Relaxed structures from a DFT study of these cases:
- an O vacancy with added F near the interface of Al2O3 on In-terminated InP(001)
- an O vacancy near the interface of Al2O3 on In-terminated InP(001)

They can include metastable forms and reference structures, such as a clean host or a free molecule. Learned potentials proposed many of the starting structures, and made any amorphous part.

A periodic cell (Al58FH2In56O97P48, charge +1), relaxed in r2SCAN:
262
Lattice="11.8136 0 0 0 11.8136 0 0.3338 0.4991 31.6408" pbc="T T T"
In 6.481 5.75 0.001
In 0.522 0.14 0.097
O 7.903 10.847 0.122
In 8.996 3.076 0.161
In 2.784 3.324 0.224
In 11.495 6.332 0.187
In 6.07 0.048 0.415
In 2.95 9.093 1.01
In 8.934 9.242 0.96
P 4.533 4.777 1.517
P 7.409 1.792 1.68
P 10.294 4.666 1.694
P 1.556 1.738 1.814
P 1.36 7.423 1.838
P 7.312 7.502 1.774
P 10.658 10.799 1.868
P 4.556 10.66 2.028
In 5.892 3.288 3.123
In 8.957 0.326 3.191
In 11.825 3.212 3.181
In 3.063 6.072 3.202
In 8.845 6.102 3.254
In 0.053 9.119 3.317
In 2.976 0.346 3.38
In 5.969 9.008 3.368
P 4.541 1.796 4.725
P 10.358 1.793 4.724
P 1.544 4.631 4.672
P 7.373 4.646 4.717
P 10.36 7.592 4.701
P 7.502 10.586 4.667
P 4.41 7.592 4.758
P 1.555 10.573 4.775
In 5.993 0.235 6.154
In 11.826 0.258 6.158
In 2.997 3.193 6.202
In 8.872 3.213 6.21
In 0.069 6.132 6.152
In 5.934 6.133 6.201
In 8.921 9.097 6.184
In 2.997 9.104 6.254
P 1.502 1.706 7.642
P 10.386 4.68 7.647
P 7.419 7.631 7.642
P 10.381 10.584 7.649
P 7.428 1.707 7.675
P 4.463 4.667 7.673
P 1.502 7.615 7.671
P 4.502 10.593 7.66
In 2.97 0.228 9.115
In 8.909 0.23 9.138
In 5.944 3.191 9.133
In 11.842 3.178 9.121
In 2.993 6.145 9.13
In 8.907 6.16 9.111
In 5.947 9.088 9.135
In 11.836 9.103 9.129
P 4.424 1.732 10.57
P 10.382 1.701 10.621
P 1.496 4.679 10.576
P 7.431 4.685 10.588
P 4.489 7.584 10.611
P 10.372 7.623 10.604
P 1.5 10.565 10.612
P 7.428 10.561 10.596
In 5.91 0.242 11.992
In 2.983 3.238 12.045
In 2.953 9.027 12.039
In 11.843 0.219 12.117
In 8.908 3.214 12.059
In 5.978 6.131 12.119
In 11.845 6.135 12.067
In 8.875 9.067 12.076
P 7.31 1.795 13.444
P 4.452 10.525 13.422
P 1.496 1.802 13.525
P 4.48 4.643 13.581
P 10.37 4.693 13.56
P 1.536 7.542 13.581
P 7.465 7.585 13.62
P 10.342 10.521 13.56
In 3.066 0.301 14.819
In 8.736 0.257 14.815
In 5.915 9.119 14.944
In 11.751 8.91 15.02
In 5.865 3.126 15.114
In 11.853 3.264 15.056
In 3.022 6.073 15.085
In 8.959 6.112 15.151
P 1.456 10.656 16.146
P 10.129 1.81 16.247
P 7.323 10.664 16.393
P 4.684 1.308 16.486
P 4.553 7.611 16.521
P 7.381 4.632 16.601
P 1.649 4.549 16.668
P 10.561 7.379 16.71
In 11.459 11.866 17.376
In 8.945 9.129 17.509
In 2.998 9.256 17.546
In 3.146 2.736 17.776
In 8.857 3.105 18.048
In 6.346 6.473 17.992
O 1.402 8.19 18.434
O 10.109 10.726 18.433
F 0.325 1.919 18.486
In 0.905 6.191 18.513
In 6.461 11.918 18.512
O 7.45 8.085 18.665
O 4.692 3.411 19.022
O 7.897 1.554 19.152
H 9.777 4.01 19.203
O 2.571 10.428 19.297
O 3.035 6.044 19.647
O 7.812 10.605 19.723
O 4.793 0.509 19.828
O 2.516 2.191 19.818
Al 1.299 9.274 19.817
O 5.179 9.622 19.839
Al 0.864 2.764 19.909
Al 4.3 4.841 19.918
O 0.622 4.518 19.973
O 5.763 5.869 19.976
Al 6.846 9.148 19.969
Al 9.672 10.646 20.156
Al 3.975 10.787 20.325
O 11.618 9.897 20.44
Al 4.369 2.201 20.519
O 11.748 7.078 20.611
Al 8.001 1.492 20.908
O 11.412 2.306 21.037
O 2.251 8.477 21.122
O 6.248 2.465 21.181
Al 2.918 6.893 21.17
O 9.395 9.295 21.26
O 9.672 12.147 21.283
O 3.874 3.865 21.36
Al 0.336 5.569 21.359
O 7.004 8.115 21.437
Al 6.018 6.66 21.543
Al 10.998 8.465 21.537
O 8.67 3.049 21.715
O 3.184 10.705 22.04
O 7.337 0.359 22.148
Al 10.369 3.283 22.138
Al 11.313 0.866 22.18
Al 7.05 3.686 22.232
O 1.945 5.741 22.199
O 4.372 6.824 22.163
O 4.222 1.316 22.253
O 10.895 4.921 22.421
O 6.819 5.415 22.545
O 1.26 0.948 22.613
Al 8.411 8.485 22.57
O 9.895 7.436 22.672
Al 2.132 9.329 22.691
Al 5.909 1.256 22.763
Al 2.965 4.306 22.761
O 0.322 9.01 22.857
Al 2.906 0.381 22.979
Al 8.885 11.552 23.045
O 10.789 11.442 23.372
O 10.965 2.245 23.451
O 6.562 2.754 23.634
Al 10.188 6.073 23.701
O 8.526 9.946 23.711
O 1.586 3.728 23.776
O 2.904 8.184 23.831
O 4.204 4.798 23.878
Al 3.805 6.638 24.029
O 7.62 7.69 24.002
Al 1.149 2.018 24.085
Al 11.758 10.203 24.106
O 8.795 1.116 24.202
Al 7.14 6.047 24.269
O 1.76 10.391 24.321
O 8.857 5.151 24.383
O 6.064 0.48 24.535
O 2.825 1.267 24.555
O 11.672 6.351 24.642
O 5.331 6.908 24.847
Al 7.281 1.724 24.851
Al 1.125 5.134 24.914
Al 10.26 1.629 25.17
Al 8.197 8.951 25.228
Al 2.401 9.03 25.306
Al 5.024 4.537 25.42
O 2.594 5.954 25.361
O 12.061 1.432 25.459
O 6.748 4.8 25.462
O 10.939 9.55 25.497
O 6.37 9.591 25.519
O 9.437 7.54 25.727
Al 8.48 4.144 25.897
Al 11.356 7.763 25.91
O 10.199 3.336 25.965
Al 6.051 11.251 26.006
Al 3.703 1.388 26.107
O 4.614 2.953 26.132
Al 5.417 8.217 26.063
O 7.805 2.518 26.27
O 1.241 8.318 26.398
O 3.735 8.762 26.402
O 9.715 0.47 26.522
O 1.041 4.262 26.461
O 4.541 11.77 26.723
O 8.57 9.708 26.859
Al 10.235 10.52 26.946
O 4.483 5.324 27.006
Al 0.746 0.969 27.058
Al 2.618 5.07 27.181
O 11.093 6.543 27.229
Al 9.327 6.647 27.247
O 6.553 7.473 27.239
O 2.389 1.444 27.323
Al 11.393 3.597 27.264
O 12.061 11.165 27.267
O 6.921 12.095 27.345
O 8.657 5.046 27.44
Al 8.399 1.294 27.62
Al 2.593 8.079 27.781
Al 4.827 3.628 27.915
O 11.512 1.999 28.059
O 1.916 6.415 28.114
Al 7.63 8.868 28.229
Al 5.556 6.337 28.271
O 3.092 3.783 28.388
O 10.783 9.447 28.451
Al 5.387 12.101 28.521
O 4.897 2.03 28.585
O 6.163 4.632 28.638
Al 12.081 6.139 28.601
O 4.146 7.526 28.564
O 8.829 7.487 28.648
O 6.035 9.71 28.558
O 8.563 2.683 28.777
O 11.671 4.434 28.833
Al 0.4 10.362 28.81
Al 7.894 4.268 28.921
O 1.992 9.511 28.873
Al 3.083 1.907 28.972
O 9.211 12.123 29.04
O 3.688 11.93 29.334
Al 10.652 1.233 29.448
Al 5.172 8.572 29.562
Al 9.976 8.41 29.694
O 8.428 9.547 29.738
O 11.465 7.14 29.824
O 6.154 7.127 29.905
O 11.786 11.718 29.915
Al 3.02 10.497 29.985
Al 8.057 11.213 30.019
O 6.459 12.015 29.996
O 1.73 2.144 30.134
Al 0.572 3.494 30.197
O 8.139 4.865 30.608
O 10.91 2.497 30.739
O 4.184 9.381 30.718
H 4.264 2.958 30.851
O 1.302 4.752 31.183
O 10.337 8.459 31.439
O 2.108 10.834 31.434

A periodic cell (Al58FH2In56O97P48, charge -1), relaxed in r2SCAN:
262
Lattice="11.8136 0 0 0 11.8136 0 0.3338 0.4991 31.6408" pbc="T T T"
In 0.533 0.168 0.078
In 8.999 3.088 0.136
O 7.9 10.86 0.114
In 2.783 3.341 0.212
In 11.515 6.33 0.157
In 6.078 0.062 0.43
In 8.941 9.253 0.927
In 2.958 9.107 0.996
P 4.545 4.784 1.52
P 7.432 1.804 1.681
P 10.306 4.672 1.679
P 1.573 1.746 1.811
P 1.377 7.426 1.823
P 7.329 7.509 1.766
P 10.671 10.804 1.849
P 4.567 10.659 2.033
In 5.914 3.3 3.124
In 8.984 0.33 3.188
In 11.838 3.22 3.174
In 3.083 6.086 3.2
In 8.867 6.109 3.245
In 0.07 9.125 3.302
In 2.992 0.351 3.382
In 5.991 9.009 3.368
P 4.57 1.796 4.719
P 10.39 1.791 4.726
P 1.57 4.632 4.662
P 7.403 4.65 4.717
P 10.389 7.591 4.691
P 7.53 10.586 4.66
P 4.439 7.591 4.762
P 1.577 10.568 4.771
In 6.025 0.235 6.156
In 11.861 0.256 6.173
In 3.027 3.195 6.2
In 8.903 3.212 6.217
In 0.098 6.13 6.152
In 5.965 6.132 6.214
In 8.953 9.096 6.182
In 3.024 9.103 6.263
P 1.553 1.7 7.643
P 10.426 4.674 7.646
P 7.46 7.628 7.642
P 10.416 10.571 7.649
P 7.466 1.697 7.674
P 4.496 4.657 7.674
P 1.538 7.599 7.671
P 4.541 10.589 7.655
In 3.03 0.23 9.137
In 5.978 3.176 9.146
In 11.885 3.167 9.132
In 3.025 6.126 9.15
In 8.954 6.159 9.124
In 5.993 9.093 9.146
In 11.874 9.087 9.142
In 8.945 0.216 9.154
P 4.501 1.704 10.604
P 10.438 1.676 10.613
P 1.542 4.649 10.593
P 7.48 4.667 10.573
P 4.532 7.58 10.595
P 10.415 7.613 10.62
P 1.542 10.562 10.591
P 7.468 10.553 10.613
In 3.012 9.047 12.031
In 6.001 0.242 12.085
In 3.009 3.174 12.078
In 8.955 3.187 12.054
In 6.029 6.125 12.103
In 11.889 6.112 12.098
In 8.934 9.078 12.115
In 11.886 11.997 12.145
P 4.498 10.519 13.447
P 7.493 1.731 13.518
P 4.543 4.612 13.532
P 1.568 7.587 13.54
P 1.55 1.72 13.555
P 10.425 4.625 13.553
P 7.502 7.575 13.608
P 10.368 10.535 13.603
In 2.996 11.936 14.942
In 5.992 3.121 15.046
In 3.112 6.14 14.972
In 5.991 9.143 14.975
In 8.988 0.347 15.099
In 11.784 3.069 15.098
In 8.956 6.024 15.097
In 11.874 9.022 15.061
P 4.733 1.349 16.427
P 1.645 4.612 16.395
P 1.359 10.705 16.396
P 7.346 10.71 16.427
P 4.627 7.576 16.483
P 7.451 4.568 16.614
P 10.51 7.383 16.613
P 10.541 1.556 16.665
In 3.226 2.983 17.457
In 2.904 9.085 17.466
In 8.972 9.162 17.549
In 9.005 2.992 18.043
In 6.433 6.476 17.959
In 0.48 6.037 18.149
O 1.459 7.816 18.38
In 6.278 12.071 18.498
O 9.955 10.622 18.635
F 1.541 2.393 18.725
O 7.424 8.144 18.673
In 11.999 11.598 18.936
O 7.866 1.543 19.164
O 4.416 3.179 19.159
H 9.673 4.123 19.192
O 2.439 10.086 19.281
O 3.368 5.871 19.646
O 4.467 0.432 19.815
Al 1.25 8.759 19.841
O 7.456 10.71 19.814
O 0.564 4.711 19.873
Al 4.598 4.718 19.949
O 5.002 9.455 19.881
O 6.058 5.753 19.952
Al 6.683 9.138 19.963
Al 1.041 3.039 20.247
Al 9.2 10.814 20.175
Al 3.787 10.629 20.287
O 11.79 9.77 20.411
O 11.752 7.242 20.645
Al 4.347 2.082 20.71
Al 7.931 1.525 20.959
O 11.366 2.475 21.011
O 6.197 2.16 21.142
Al 3.097 6.729 21.101
O 2.523 2.901 21.205
O 2.329 8.254 21.151
O 9.574 0.454 21.262
Al 0.356 5.702 21.315
O 9.347 9.499 21.336
O 7.017 8.138 21.43
Al 6.111 6.628 21.534
Al 10.945 8.612 21.535
O 4.7 3.988 21.578
O 8.485 3.117 21.715
O 3.05 10.629 21.991
Al 11.262 0.952 22.092
Al 10.21 3.377 22.099
Al 6.588 3.681 22.135
O 2.03 5.632 22.08
O 4.479 6.816 22.175
O 7.35 12.086 22.223
O 10.864 5.01 22.341
O 4.209 1.132 22.365
Al 3.014 4.077 22.548
O 6.863 5.414 22.577
Al 8.368 8.561 22.598
Al 2.102 9.216 22.618
O 1.175 0.908 22.656
O 9.854 7.531 22.654
Al 5.897 1.085 22.828
O 0.306 9.046 22.88
Al 2.792 12.061 23.046
Al 8.88 11.572 23.098
O 10.75 11.488 23.317
O 10.862 2.31 23.401
O 6.409 2.697 23.595
Al 10.2 6.133 23.639
O 1.567 3.746 23.771
O 2.879 8.143 23.822
O 8.51 9.976 23.787
O 4.082 4.732 23.872
Al 1.135 2.058 24.048
Al 3.777 6.569 23.963
O 7.579 7.716 24.025
Al 11.78 10.296 24.076
O 8.752 1.156 24.231
Al 7.183 6.035 24.242
O 1.806 10.438 24.302
O 8.906 5.237 24.431
O 6.081 0.454 24.608
O 2.78 1.261 24.573
O 11.688 6.392 24.594
Al 7.23 1.786 24.84
Al 1.14 5.133 24.864
O 5.281 6.837 24.855
Al 10.234 1.684 25.128
Al 2.412 9.037 25.267
Al 8.174 8.97 25.253
O 12.026 1.481 25.423
Al 5.002 4.571 25.37
O 6.748 4.781 25.419
O 2.578 5.974 25.389
O 10.966 9.62 25.473
O 6.35 9.588 25.557
O 9.444 7.619 25.732
Al 8.477 4.174 25.889
Al 11.364 7.808 25.863
O 10.172 3.36 25.975
Al 5.403 8.181 26.023
Al 3.697 1.411 26.089
O 4.612 2.975 26.131
Al 6.061 11.249 26.071
O 7.775 2.549 26.276
O 1.243 8.362 26.381
O 3.738 8.777 26.381
O 9.716 0.512 26.523
O 1.014 4.302 26.451
O 4.547 11.814 26.766
O 8.565 9.755 26.873
Al 10.24 10.56 26.916
Al 0.739 1.019 27.013
O 4.488 5.342 27.001
Al 2.606 5.111 27.136
Al 11.382 3.633 27.248
O 11.097 6.579 27.193
Al 9.333 6.683 27.22
O 6.551 7.482 27.232
O 2.383 1.472 27.315
O 12.063 11.216 27.25
O 8.647 5.088 27.431
O 6.923 12.118 27.405
Al 8.402 1.33 27.609
Al 2.597 8.109 27.749
Al 4.815 3.667 27.886
O 11.525 2.038 28.053
O 1.922 6.45 28.104
Al 7.643 8.89 28.232
Al 5.548 6.354 28.256
O 3.072 3.819 28.367
O 10.796 9.483 28.436
Al 5.378 12.176 28.539
O 4.888 2.091 28.611
O 6.159 4.656 28.637
Al 12.083 6.173 28.559
O 8.844 7.514 28.637
O 4.146 7.556 28.554
O 6.067 9.723 28.59
O 8.574 2.72 28.774
O 11.657 4.473 28.825
Al 0.414 10.401 28.779
Al 7.891 4.301 28.903
O 2.003 9.551 28.855
Al 3.069 1.956 28.95
O 9.21 12.162 29.052
Al 10.662 1.259 29.428
O 3.682 11.98 29.351
Al 5.174 8.587 29.556
Al 9.999 8.438 29.675
O 8.453 9.572 29.745
O 11.482 7.167 29.799
O 6.143 7.137 29.909
O 11.802 11.749 29.901
Al 3.025 10.53 29.974
Al 8.046 11.237 30.003
O 6.447 12.049 30.017
O 1.738 2.19 30.141
Al 0.57 3.531 30.175
O 8.142 4.887 30.601
O 10.919 2.521 30.728
O 4.185 9.406 30.707
H 4.285 3.009 30.848
O 1.297 4.78 31.183
O 10.355 8.464 31.427
O 2.115 10.854 31.432
In 6.815 6.26 31.635

A periodic cell (Al58FH2In56O97P48, net moment 1 μB), relaxed in r2SCAN:
262
Lattice="11.8136 0 0 0 11.8136 0 0.3338 0.4991 31.6408" pbc="T T T"
In 0.536 0.168 0.077
In 8.996 3.09 0.14
O 7.907 10.859 0.119
In 2.784 3.346 0.217
In 11.513 6.332 0.158
In 6.081 0.054 0.437
In 8.943 9.251 0.938
In 2.957 9.101 0.991
P 4.549 4.78 1.526
P 7.435 1.798 1.687
P 10.309 4.669 1.683
P 1.577 1.741 1.812
P 1.379 7.42 1.826
P 7.332 7.505 1.773
P 10.678 10.799 1.855
P 4.568 10.647 2.037
In 5.915 3.291 3.128
In 8.987 0.322 3.192
In 11.839 3.211 3.175
In 3.083 6.077 3.204
In 8.867 6.099 3.25
In 0.072 9.116 3.306
In 2.993 0.341 3.383
In 5.99 8.998 3.374
P 4.572 1.783 4.725
P 10.395 1.778 4.734
P 1.572 4.619 4.669
P 7.406 4.637 4.725
P 10.392 7.579 4.698
P 7.533 10.573 4.666
P 4.441 7.576 4.772
P 1.58 10.555 4.778
In 6.026 0.219 6.158
In 11.862 0.238 6.178
In 3.028 3.179 6.203
In 8.905 3.196 6.22
In 0.099 6.113 6.154
In 5.967 6.115 6.22
In 8.952 9.079 6.186
In 3.025 9.087 6.266
P 1.558 1.679 7.655
P 7.469 1.678 7.682
P 4.5 4.636 7.686
P 10.429 4.654 7.656
P 1.541 7.579 7.679
P 7.463 7.608 7.655
P 4.545 10.57 7.665
P 10.417 10.55 7.661
In 3.035 0.207 9.142
In 11.885 3.142 9.132
In 8.954 6.134 9.129
In 11.873 9.06 9.144
In 8.944 0.194 9.157
In 5.98 3.153 9.15
In 3.026 6.105 9.152
In 5.993 9.071 9.15
P 4.511 1.676 10.62
P 10.438 1.651 10.625
P 1.546 4.619 10.601
P 7.484 4.64 10.589
P 4.533 7.556 10.61
P 10.421 7.579 10.636
P 1.542 10.535 10.599
P 7.469 10.529 10.628
In 3.004 9.018 12.032
In 6.008 0.213 12.1
In 3.018 3.15 12.077
In 8.954 3.156 12.063
In 6.029 6.096 12.106
In 11.888 6.065 12.101
In 8.934 9.046 12.111
In 11.886 11.968 12.141
P 7.503 1.701 13.55
P 4.548 4.581 13.549
P 1.573 7.537 13.549
P 4.483 10.493 13.46
P 1.549 1.697 13.561
P 10.431 4.578 13.582
P 7.508 7.544 13.616
P 10.373 10.501 13.612
In 3.02 11.955 14.937
In 3.11 6.093 14.989
In 11.837 8.933 15.032
In 5.987 9.108 14.96
In 8.987 0.292 15.109
In 11.809 3.038 15.115
In 5.99 3.094 15.061
In 8.954 5.988 15.1
P 1.423 10.573 16.336
P 1.631 4.584 16.436
P 7.306 10.7 16.424
P 4.716 1.34 16.462
P 4.652 7.525 16.482
P 7.466 4.529 16.628
P 10.49 7.362 16.638
P 10.545 1.521 16.695
In 3.184 2.943 17.505
In 2.997 9.042 17.531
In 8.908 9.128 17.516
In 6.448 6.436 17.968
In 9.011 2.981 18.072
In 0.489 6.057 18.16
O 1.476 7.835 18.385
In 11.897 11.397 18.509
In 6.263 12.075 18.512
O 9.882 10.648 18.578
O 7.406 8.129 18.676
F 1.499 2.267 18.815
O 7.872 1.53 19.169
O 4.391 3.198 19.174
H 9.707 4.11 19.204
O 2.422 10.141 19.264
O 3.358 5.902 19.655
O 4.46 0.461 19.824
Al 1.247 8.793 19.835
O 4.979 9.483 19.82
O 7.441 10.71 19.802
O 0.562 4.733 19.885
Al 6.66 9.142 19.949
Al 4.58 4.74 19.96
O 6.05 5.758 19.96
Al 9.184 10.843 20.162
Al 1.04 3.07 20.279
O 11.756 9.841 20.292
Al 3.777 10.662 20.28
O 11.774 7.298 20.627
Al 4.352 2.11 20.73
Al 7.934 1.545 20.964
O 11.369 2.456 21.004
O 6.201 2.181 21.14
Al 3.091 6.764 21.11
O 2.337 8.303 21.14
O 9.593 0.466 21.245
O 2.519 2.929 21.226
Al 0.354 5.748 21.318
O 9.339 9.512 21.299
O 6.999 8.16 21.421
Al 6.106 6.641 21.541
Al 10.935 8.66 21.496
O 4.695 4.002 21.585
O 8.487 3.138 21.7
O 3.054 10.661 21.983
Al 10.208 3.407 22.086
Al 6.588 3.699 22.139
O 2.022 5.667 22.083
Al 11.234 0.995 22.156
O 4.475 6.837 22.178
O 7.356 12.103 22.214
O 10.859 5.042 22.322
O 4.213 1.154 22.371
Al 3.011 4.108 22.561
O 6.862 5.429 22.576
O 9.87 7.562 22.632
Al 8.368 8.576 22.583
Al 2.112 9.251 22.622
O 1.165 0.926 22.663
Al 5.902 1.098 22.837
O 0.304 9.133 22.803
Al 2.794 12.084 23.048
Al 8.864 11.591 23.12
O 10.731 11.518 23.343
O 10.836 2.347 23.4
O 6.411 2.711 23.595
Al 10.193 6.167 23.638
O 1.565 3.769 23.773
O 2.867 8.159 23.816
O 8.509 9.985 23.772
O 4.085 4.753 23.878
Al 3.778 6.589 23.98
O 7.593 7.726 24.007
Al 1.164 2.078 24.069
Al 11.778 10.319 24.069
O 8.74 1.179 24.237
Al 7.177 6.052 24.245
O 1.806 10.448 24.29
O 8.907 5.253 24.423
O 6.085 0.463 24.606
O 2.786 1.275 24.576
O 11.691 6.418 24.581
O 5.292 6.865 24.849
Al 7.219 1.806 24.857
Al 1.137 5.158 24.871
Al 10.226 1.706 25.138
Al 8.177 8.978 25.246
Al 2.412 9.051 25.27
O 12.024 1.498 25.417
Al 5.007 4.567 25.372
O 6.75 4.791 25.413
O 2.577 5.998 25.388
O 6.358 9.597 25.547
O 10.97 9.626 25.457
O 9.449 7.625 25.723
Al 8.481 4.191 25.889
Al 11.367 7.821 25.869
O 10.175 3.38 25.975
Al 5.408 8.197 26.031
Al 3.703 1.414 26.1
O 4.624 2.974 26.126
Al 6.067 11.255 26.073
O 7.779 2.569 26.284
O 1.016 4.317 26.45
O 1.244 8.376 26.381
O 3.741 8.791 26.375
O 9.717 0.525 26.52
O 4.549 11.813 26.762
O 8.57 9.765 26.861
Al 10.243 10.571 26.913
Al 0.735 1.031 27.012
O 4.492 5.346 26.992
Al 2.611 5.122 27.14
O 11.101 6.586 27.189
Al 9.336 6.693 27.219
O 6.562 7.489 27.225
O 12.064 11.225 27.238
O 2.382 1.48 27.314
Al 11.384 3.649 27.253
O 8.648 5.101 27.431
O 6.925 12.132 27.399
Al 8.404 1.342 27.616
Al 2.602 8.12 27.751
Al 4.82 3.673 27.887
O 11.523 2.05 28.048
O 1.926 6.461 28.102
Al 7.65 8.903 28.228
Al 5.558 6.361 28.253
O 3.077 3.826 28.361
O 10.8 9.492 28.427
O 4.156 7.564 28.541
Al 5.383 12.178 28.544
O 4.889 2.093 28.604
O 6.163 4.663 28.632
Al 12.087 6.185 28.561
O 8.85 7.527 28.632
O 6.067 9.731 28.575
O 8.582 2.731 28.776
O 11.662 4.485 28.828
O 2.008 9.561 28.848
Al 0.418 10.411 28.771
Al 7.896 4.31 28.906
Al 3.071 1.963 28.953
O 9.214 12.171 29.051
Al 10.665 1.27 29.429
O 3.684 11.987 29.351
Al 5.18 8.595 29.55
Al 10.003 8.449 29.674
O 8.457 9.583 29.737
O 11.489 7.183 29.798
O 6.149 7.144 29.905
O 11.807 11.758 29.893
Al 3.028 10.536 29.973
Al 8.056 11.247 30.009
O 6.453 12.052 30.019
O 1.736 2.197 30.138
Al 0.571 3.54 30.181
O 8.142 4.893 30.604
O 10.92 2.529 30.729
O 4.188 9.41 30.701
H 4.278 3.023 30.835
O 1.298 4.788 31.188
O 10.35 8.465 31.427
O 2.115 10.852 31.43
In 6.814 6.266 31.635
